Computed values

[hybrid DFT (HSE06)] CsCaHF2 (P4/mmm): lattice parameter along the a axis = 4.540 angstrom, c-axis length = 4.612 angstrom, mass density = 3.703 g cm⁻³, average nearest-neighbor distance = 2.465 angstrom, mean F–neighbor distance (2 nearest neighbors) = 2.270 angstrom
[DFT (r2SCAN)] tetragonal Ba2OTe (P4/nmm), Sb replacing Te (Sb_Te), dopant: Sb, 12.5%: net magnetic moment of the simulation cell (spin only) = 0.999 μ_B, highest spin moment of any atom = 0.284 μ_B
[mBEEF] (001) orthorhombic IrTiGe surface (Pnma), 11.0 Å thick layer: DOS within ~0.2 eV of EF = 0.649 states/eV per atom
[hybrid DFT (HSE06)] tetragonal Co3Rh3WTi (P-4m2), neutral antisite W on the Co sublattice (W_Co) (next to 2 Co, 6 Rh, 2 Ti and 2 W), 32-atom cell, chemical potentials of the pure elements (remark: doubtful: it includes the strain energy of another functional's geometry): formation enthalpy = 0.45 eV
[optB88-vdW] (11-20) rhombohedral potassium azide surface (R-3m), 6.2 Å thick layer: theoretical band-gap energy = 3.90 eV
[rev-vdW-DF2] CdSbSe2I (C2/m), (100) surface, 13.5 Å film (remark: doubtful: it includes the strain energy of another functional's geometry): surface energy γ = 0.31 J m⁻²
[r²SCAN+D3(BJ)-ATM] triclinic ReMo4S5Se5 (P1): DOS within ~0.4 eV of EF = 0.436 states/eV per atom, spin polarisation in the vicinity of the Fermi level = 7.91 %, highest spin moment of any atom = 0.416 μ_B
[WC] (100) triclinic Pd13Si2 surface (P-1), 9.7 Å thick layer (remark: doubtful: it includes the strain energy of another functional's geometry): surface energy γ = 1.95 J m⁻²
[hybrid DFT (HSE06)] orthorhombic NiCo (Pnma) (remark: doubtful: it includes the strain energy of another functional's geometry): E_form = -0.05 eV/atom
[DFT (r2SCAN)] hexagonal Ag2Ta (P6/mmm): DOS within ~0.4 eV of EF = 0.327 states/eV per atom
[r²SCAN+rVV10] monoclinic CuBa2AsO (P21/m): average volume per atom = 24.2 Å³ per atom
[DFT (PBEsol)] (110) tetragonal CoRuZrSc surface (P4mm), 6.7 Å thick layer: average nearest-neighbor distance = 2.650 angstrom, film thickness t from the outermost nuclear positions = 4.541 angstrom, shortest interatomic distance = 2.516 angstrom
[DFT (r2SCAN)] Sc4PdZnAl2 (R-3m), neutral Al vacancy, 32-atom cell: mean outward displacement of first-shell atoms from the defect site = -0.102 angstrom, largest host-atom relaxation distance = 0.341 angstrom
[hybrid DFT (HSE06)] Cd3ZnSe2Te2 (Amm2): theoretical maximum gap around the Fermi energy = 1.305 eV, theoretical gap between the highest occupied and lowest unoccupied levels = 1.305 eV
[DFT (PBEsol)] (100) orthorhombic Al2SSe2 surface (Imm2), 11.4 Å thick layer: theoretical band-gap energy = 2.15 eV
[DFT (r2SCAN)] GaPS3Se (P1): lattice parameter along the a axis = 5.602 angstrom, unit cell dimension b = 5.707 angstrom, c-axis length = 5.930 angstrom, mass density = 3.212 g cm⁻³, average nearest-neighbor distance = 2.117 angstrom, mean Ga–neighbor distance (4 nearest neighbors) = 2.331 angstrom